crystal, space group, case, theory, remark, result, experimental value
Ge3Sn, P-4m2, -, revPBE, doubtful, density of states within about 0.2 eV of the Fermi level 0.064 states/eV per atom, -
ThCr2Si2-type ScCo2Si2, -, -, LDA, -, density of states within about 0.2 eV of the Fermi level 0.485 states/eV per atom, -
Hf2Pd, I4/mmm, -0.5% isotropic strain within the (001) plane, PBEsol, -, "density of states within about 0.2 eV of the Fermi level 0.610 states/eV per atom; mean Fermi velocity 4.719 10⁵ m/s; Drude plasma energy (mean over directions) 4.718 eV; Drude plasma energy (in the basal plane) 4.765 eV; Drude plasma energy (along c) 4.625 eV; resistivity times mean free path, ρλ (mean over directions) 12.11 10⁻¹⁶ Ω m²", -
niccolite (NiAs), -, under an applied pressure of 15 GPa, WC, -, density of states within about 0.2 eV of the Fermi level 0.469 states/eV per atom; mean Fermi velocity 6.026 10⁵ m/s, -
Sn2Cu, P-3m1, -, r2SCAN, -, density of states within about 0.2 eV of the Fermi level 0.408 states/eV per atom; mean Fermi velocity 11.46 10⁵ m/s, -
PtMg, P213, -, PBEsol, -, density of states within about 0.2 eV of the Fermi level 0.380 states/eV per atom, -
WMoGeSi3, P4mm, -, PBEsol, -, "density of states within about 0.2 eV of the Fermi level 0.102 states/eV per atom; Drude plasma energy (mean over directions) 2.540 eV; Drude plasma energy (in the basal plane) 2.360 eV; Drude plasma energy (along c) 2.867 eV; resistivity times mean free path, ρλ (mean over directions) 49.30 10⁻¹⁶ Ω m²; resistivity times mean free path, ρλ (in the basal plane) 56.14 10⁻¹⁶ Ω m²", -
hcp Cd, -, -, WC, -, "density of states within about 0.2 eV of the Fermi level 0.216 states/eV per atom; mean Fermi velocity 13.52 10⁵ m/s; Drude plasma energy (mean over directions) 7.953 eV; Drude plasma energy (in the basal plane) 7.443 eV; Drude plasma energy (along c) 8.885 eV; resistivity times mean free path, ρλ (mean over directions) 12.24 10⁻¹⁶ Ω m²", -
rock-salt ZrC, -, under an applied pressure of 3 GPa, PBEsol, -, density of states within about 0.2 eV of the Fermi level 0.152 states/eV per atom; mean Fermi velocity 5.642 10⁵ m/s; shear modulus (Hill average) 176.4 GPa; Young's modulus (Hill average) 428.1 GPa; elastic constant C11 525.9 GPa; elastic constant C12 110.1 GPa, "ZrC (Fm-3m) at ambient pressure: shear modulus 173 GPa (298 K), C11 472 GPa (single crystal, 298 K, carbon-deficient, ZrC0.89 to ZrC0.94); ZrC (face-centred cubic, Fm-3m) at ambient pressure: Young's modulus 380 GPa (293 K); ZrC (rock salt, Fm-3m) at ambient pressure: C12 98.7 GPa (single crystal)"
beta-CoAl, -, under uniaxial strain of +1% in the [001] direction, optB88-vdW, -, "density of states within about 0.2 eV of the Fermi level 0.418 states/eV per atom; energy relative to the unstrained cell 0.855 meV/atom; uniaxial stress, positive in tension 2.114 GPa", -
NbTaMo2, Fm-3m, using the NbWMo2 cell parameters, RPBE, -, density of states within about 0.2 eV of the Fermi level 0.568 states/eV per atom; mean Fermi velocity 8.258 10⁵ m/s, -
Mo2RhCu, P4mm, -, r2SCAN, -, density of states within about 0.2 eV of the Fermi level 1.171 states/eV per atom; mean Fermi velocity 2.373 10⁵ m/s, -
antiperovskite Sc3InC, Pm-3m, -, PBE, doubtful, density of states within about 0.2 eV of the Fermi level 0.150 states/eV per atom, -
NbGa3, I4/mmm, -, PBE, -, density of states within about 0.2 eV of the Fermi level 0.165 states/eV per atom; mean Fermi velocity 3.336 10⁵ m/s, -
fcc La, -, +2% isotropic strain within the (001) plane, PBEsol, -, "density of states within about 0.2 eV of the Fermi level 1.831 states/eV per atom; mean Fermi velocity 4.460 10⁵ m/s; Drude plasma energy (mean over directions) 5.864 eV; Drude plasma energy (in the basal plane) 5.865 eV; Drude plasma energy (along c) 5.862 eV; resistivity times mean free path, ρλ (mean over directions) 7.179 10⁻¹⁶ Ω m²", -
LuIn3, Pm-3m, -, PW91, -, density of states within about 0.2 eV of the Fermi level 0.407 states/eV per atom, -
delta′-LiAl3, Pm-3m, -, PW91, -, density of states within about 0.2 eV of the Fermi level 0.326 states/eV per atom; mean Fermi velocity 11.58 10⁵ m/s; shear modulus (Hill average) 39.49 GPa; Young's modulus (Hill average) 97.80 GPa; elastic constant C11 120.8 GPa; elastic constant C12 33.03 GPa, -
VWCO, R3m, -, PBEsol, -, "density of states within about 0.2 eV of the Fermi level 0.521 states/eV per atom; mean Fermi velocity 4.016 10⁵ m/s; Drude plasma energy (mean over directions) 4.896 eV; Drude plasma energy (in the basal plane) 5.852 eV; Drude plasma energy (along c) 1.845 eV; resistivity times mean free path, ρλ (mean over directions) 9.859 10⁻¹⁶ Ω m²", -
ZrWN, P4/nmm, -, PW91, -, density of states within about 0.2 eV of the Fermi level 0.930 states/eV per atom, -
A15 V3Sb, -, -, PW91, doubtful, density of states within about 0.2 eV of the Fermi level 0.604 states/eV per atom, -
Cu3Au-type NaPb3, -, -, r2SCAN, -, density of states within about 0.2 eV of the Fermi level 0.482 states/eV per atom, -
Zr3TiN4, Pm-3m, -, PBE, -, density of states within about 0.2 eV of the Fermi level 0.387 states/eV per atom, -
TiMoC, P3m1, -, r2SCAN, -, "density of states within about 0.2 eV of the Fermi level 0.456 states/eV per atom; mean Fermi velocity 2.036 10⁵ m/s; Drude plasma energy (mean over directions) 1.677 eV; Drude plasma energy (in the basal plane) 1.593 eV; Drude plasma energy (along c) 1.834 eV; resistivity times mean free path, ρλ (mean over directions) 34.85 10⁻¹⁶ Ω m²", -
AuCu3-type YIn3, -, -0.5% isotropic strain within the (001) plane, LDA, -, density of states within about 0.2 eV of the Fermi level 0.436 states/eV per atom; mean Fermi velocity 7.387 10⁵ m/s, -